Q: What does r2SCAN+rVV10 give for the reaction SiH2(g) → SiH2* (addition to dangling bonds; the Si atom bridges the two sites) at two neighbouring atoms of a step's edge (bare C and bare C) on 4H-SiC(0001) with bilayer-height steps and H termination away from the reaction site (surface cell area 2.62 nm²) (remark: not checked against measurements; a structure isn't fully relaxed)?
A: The reaction energy (from the separated reactants to the product) is -4.12 eV.

Task: estimate the r2SCAN result for a N antisite on the Al site in Al1 N1 (charge +2, C3v symmetry, atom: the defect's N, with 4 N as neighbours).
Answer: single-atom (Einstein) wavenumber (stiffest axis, with all other atoms held) 641 cm-1, single-atom (Einstein) wavenumber (middle axis, with all other atoms held) 623 cm-1 and single-atom (Einstein) wavenumber (softest axis, with all other atoms held) 622 cm-1

Q: What does one-shot HSE06 on r2SCAN+rVV10 orbitals and geometries give for a free-standing (101) film of 8 cation layers cut from polar orthorhombic (Pca21) ZrO2 (polar axis c, with 1 H2O taken up on each face per 37 Å² cell) (remark: not checked against measurements; it may have no barrier to the lower form; sensitive to the arrangement of H; only metastable; the k-mesh can miss a band edge)?
A: The ionisation energy (polarization's positive face) is 5.82 eV, the ionisation energy (polarization's negative face) is 7.83 eV, the electron affinity (polarization's positive face) is 1.88 eV, the electron affinity (polarization's negative face) is 3.90 eV and the computed band gap (counting any surface states) is 3.94 eV.

Q: What does harmonic transition-state theory on rev-vdW-DF2 give for the reaction RhCl(PF3)2* + B* → Rh(PF3)2* + BCl* on Rh(111) (remark: this method missed its lab check on barriers)?
A: The log10 of the forward rate constant in s⁻¹ (200 °C, per site at unit coverages) is 8.7, the log10 of the forward rate constant in s⁻¹ (300 °C, per site at unit coverages) is 9.4, the log10 of the forward rate constant in s⁻¹ (400 °C, per site at unit coverages) is 9.9 and the log10 of the backward rate constant in s⁻¹ (300 °C, per site at unit coverages) is 5.8.

Task: estimate the a mean-field microkinetic model on RPBE//rev-vdW-DF2 (worse than guessing on published processes) result for thermal ALD of Co on Co(0001) from CoCl2, then O2, then NH3 (doses: 10 Pa for 2 s then 100 Pa for 10 s then 100 Pa for 10 s, with 5 s purges) (remark: this model missed its lab check; growth may be false or begin too cold, as the functionals may put it too far downhill; no growth of Co, with solid Co3O4 favoured; that may be false, as this functional puts deposition too far uphill).
Answer: net Co growth per cycle (100 °C) 0.00 atoms/nm², net Co growth per cycle (200 °C) 0.00 atoms/nm² and net Co growth per cycle (300 °C) 0.00 atoms/nm²

Q: What does rev-vdW-DF2 give for CHC-covered Mo(110) (1.12 nm² surface supercell)?
A: The work function (3.6 per nm²) is 4.49 eV, the mean Bader charge per adsorbate (3.6 per nm²) is -1.31 e, the work function (4.5 per nm²) is 4.43 eV, the mean Bader charge per adsorbate (4.5 per nm²) is -1.27 e, the work function (5.3 per nm²) is 4.37 eV and the mean Bader charge per adsorbate (5.3 per nm²) is -1.24 e.

Q: What does TASK give for H_i near the SiO₂/Si₀.₇₅Ge₀.₂₅(110) interface, Si₀.₇₅Ge₀.₂₅ coherently strained to Si (5.2 Å deep in the amorphous SiO₂ measured from interface #2, number of bonds: 1 to O for charge +1 e, 1 to Si for charge -1 e) (remark: one site in one model; the same calculation in HSE06 missed its lab check)?
A: The transition level above valence band of Si0.75Ge0.25 (+1/-1) is 0.42 eV.

Task: estimate the HSE06 on r2SCAN geometries result for an O atom (bonded to 2 In, 1 Ga and 1 Zn at 1.98 to 2.18 Å) in a-InGaZnO₄ cooled at a rate of 270 × 10¹² K/s (defect-free, melt-quenched sample 3) (remark: such values missed their lab check; a learned potential made the glass; the sign means little, as η is near 1).
Answer: quadrupole coupling C_Q of ¹⁷O -1.51 MHz

Task: estimate the r2SCAN+rVV10 result for a P4mm PbTiO₃(001) slab between two SrO-terminated SrRuO₃(001) electrodes held at the same potential (13 cation planes thick, ending in TiO2, cubic perovskite SrRuO3 strained to fit the film, abrupt single-domain model, polarity named as it started, planes counted from the interface that the polarization points away from) (remark: not checked against measurements; the film lost most of its polarization as it relaxed).
Answer: mean cation Bader charge in cation plane 13 2.31 e

Q: What does r2SCAN+rVV10 give for monoclinic (P21/c) HfO₂ with La on 6.25% and Si on 3.12% of cation sites and compensating vacancies on 1.56% of O sites (σ = 0, single SQS configuration, Hf₂₉La₂SiO₆₃) (remark: not checked against measurements)?
A: The Hill bulk modulus is 162 GPa and the Hill shear modulus is 80 GPa.

Task: estimate the PBEsol ΔSCF on r2SCAN+rVV10 geometries result for a surface O atom (bonded to 2 Si, and to Al of the adsorbate; 1.5 Å below the adsorbate-free surface's top heavy atom) beside intact adsorbed AlMe2Cl on CH₃-functionalized α-cristobalite SiO₂(101) with 4.9 Si–CH₃ sites/nm² (at a coverage of 0.61/nm²) (remark: its lab check passed, but had no case like this).
Answer: core-level O 1s binding energy (from the vacuum level of the adsorbate-free surface, calibrated to one measured line) 537.78 eV and core-level O 1s binding-energy shift (relative to the substrate's own line) 0.98 eV

Q: What does optB88-vdW//rev-vdW-DF2 give for AlH₃(N(CH₃)₃) on the Al/Co-terminated CoAl(110) surface (remark: the same calculation in rev-vdW-DF2 missed its lab check)?
A: The adsorption energy (negative if bound) is -3.29 eV and the formation energy (against Al(s), CH4(g), NH3(g) and H2(g)) is -0.90 eV.

Q: What does PBEsol on HSE06 geometries give for an O vacancy (charge 0; 0.2 Å into the amorphous SiO2 from the interface; nearest its centre are Si at 1.3 Å, Si at 1.4 Å and O at 2.3 Å) in a stack of SiO₂ on (001) silicon (model 2) (remark: atoms' shifts narrowly missed their lab check; one small model of the interface)?
A: The initial-state Si 2p binding-energy shift caused by the defect (one atom 4.1 Å from the defect's centre, the lower in value of 2 sorts there) is -0.05 eV, the initial-state Si 2p binding-energy shift caused by the defect (one atom 4.1 Å from the defect's centre, the higher in value of 2 sorts there) is 0.12 eV and the initial-state O 1s binding-energy shift caused by the defect (one atom 4.1 Å from the defect's centre) is -0.03 eV.

Q: What does r2SCAN with semicore states give for an O atom (bonded to 2 Ga and 1 Zn at 1.84 to 2.01 Å) (the higher in coupling of 2 such) in amorphous mixed oxide of indium, gallium and zinc in the atomic proportions 1:3:2 (defect-free, melt-quenched sample 2) (remark: such values missed their lab check; a learned potential made the glass)?
A: The quadrupole coupling C_Q of ¹⁷O is 5.04 MHz.

Q: What does PBEsol on HSE06 geometries give for the complex formed by a Mg vacancy and interstitial H in Mg1 O1 (charge 0, spin 1/2, about C4v symmetry, nucleus: H with 1 O at 0.98 Å, part of the defect, 3.13 Å from the atom with the most spin) (remark: HSE06, which gave the structure, may spread the hole too far)?
A: The isotropic ¹H hyperfine coupling a is -0.02 MHz, the axial ¹H hyperfine coupling b (A∥ = a + 2b) is 1.16 MHz and the net spin on the atom (in its Voronoi cell) is -0.001 electrons.

Task: estimate the PBEsol ΔSCF on r2SCAN+rVV10 geometries result for a surface Ge atom (bonded to 3 Ge, and to Al of the adsorbate; 0.3 Å below the adsorbate-free surface's top heavy atom) beside reacted AlMe3 (split into C2H6Al (on Ge) and CH3 (on Ge)) on bare Ge(100) in the p(2×2) buckled-dimer reconstruction (at a coverage of 0.78/nm²) (remark: its lab check passed, but had no case like this; a 3p hole stands in for the 3d one; other products may be lower).
Answer: core-level Ge 3d5/2 binding energy (from the vacuum level of the adsorbate-free surface, calibrated to one measured line) 33.64 eV and core-level Ge 3d5/2 binding-energy shift (relative to the substrate's own line) -0.19 eV

Task: estimate the transition-state theory on optB88-vdW//r2SCAN+rVV10 result for the reaction C3H9OSi* + H2 → C3H10OSi + H* at a full inhibitor layer of chlorotrimethylsilane (bound by SiMe3Cl + H* → SiC3H9* + HCl; 2.7 per nm²) on a-Al₂O₃ with an OH site density of 7.2 sites/nm² (lateral cell area 1.11 nm², under 10 Pa of gas) (remark: r2SCAN+rVV10 missed its lab check on layers' densities and losses; one patch of a glass that a learned potential made; other bonds change too; the slab has a lower form).
Answer: log10 of the net rate per site in s⁻¹, ignoring competing reactions (150 °C) -21.6, log10 of the net rate per site in s⁻¹, ignoring competing reactions (250 °C) -16.0, log10 of the net rate per site in s⁻¹, ignoring competing reactions (350 °C) -12.4 and log10 of the net rate per site in s⁻¹, ignoring competing reactions (450 °C) -10.2

Q: What does r2SCAN+rVV10 give for La-doped 180° (010) domain wall (La on the Zr site) in the polar orthorhombic Pca2_1 phase of ZrO₂ (tetragonal order retained and polar layers in registry across the DW, defect charge -1, site (0, 0, 0) of the nonpolar reference cell, 1 defect/54 Å² of DW) (remark: not checked against measurements; uncorrected for its images' field, which can attract the wall)?
A: The size of its energy difference between the two domains is 0.000 eV.

Task: estimate the rev-vdW-DF2 on r2SCAN+rVV10 geometries result for one Al atom on free-standing pristine monolayer 1T-PtSe2 (remark: the same calculation in r2SCAN+rVV10 missed its lab check; may not be converged).
Answer: binding energy (at its deepest site, against the free atom, positive if bound) 3.81 eV and energy relative to the free atom (at the transition state for passing through) -1.67 eV

Task: estimate the HSE06 on r2SCAN geometries result for an In atom (bonded to 6 O; to 5 O without the defect; 3.38 Å from the defect) at an O vacancy (charge +2; the missing O was bonded to 4 In; nearest metals In at 1.8 Å, In at 2.3 Å, In at 2.7 Å, In at 2.7 Å and In at 3.4 Å) in amorphous indium-zinc oxide (1:1 In:Zn) (remark: such values missed their lab check, which had only other elements; a learned potential made the glass; the structure isn't a minimum in HSE06; includes a lasting rearrangement of the glass).
Answer: quadrupole coupling C_Q of ¹¹⁵In -279 MHz

Q: What does r2SCAN on r2SCAN+rVV10 geometries give for one Kr atom in hydrogenated amorphous silicon carbonitride (SiCN:H) with 21% H (modelled as Si46N32C26H28) (at one cell's bottleneck, in a ring of 9 Si, 4 C and 5 N atoms, centred 1.28 Å from the nearest atom of the undisturbed glass, closest contact Kr to H 2.17 Å) (remark: not checked against measurements; the glass is a bond-switching model)?
A: The barrier to permeation (highest point of the easiest path through the glass, relative to the free gas) is 3.79 eV and the barrier to diffusion (highest point of the easiest path through the glass, relative to the lowest site) is 3.09 eV.

Task: estimate the HSE06 on r2SCAN geometries result for an O atom (bonded to 2 In and 1 Zn; 3.19 Å from the defect) at interstitial H (charge +1; as a hydroxyl; nearest metals Zn at 2.4 Å, Zn at 2.5 Å, Zn at 2.6 Å, In at 2.7 Å and Zn at 2.8 Å) in amorphous indium-zinc oxide (1:3 In:Zn) (remark: such values missed their lab check; a learned potential made the glass; includes a lasting rearrangement of the glass; the sign means little, as η is near 1).
Answer: quadrupole coupling C_Q of ¹⁷O 4.12 MHz

Task: estimate the r2SCAN+rVV10 result for the antipolar Pbca phase of HfO₂ (polar-phase (001) in-plane lattice, ε∥ = -1%, this phase in its lowest-energy epitaxial orientation) (remark: not checked against measurements).
Answer: energy relative to the polar Pca21 film -25.7 meV per formula unit

Task: estimate the DD-PBE0 on r2SCAN geometries result for an added La atom in a-Al₂O₃ (total charge +3, EF halfway between the band edges, sample mean over cells with the metal at each cell's lowest-energy site) (remark: not checked against measurements; a learned potential made the glass; the glass settled further in some cells).
Answer: solution energy (against a free La atom) -8.40 eV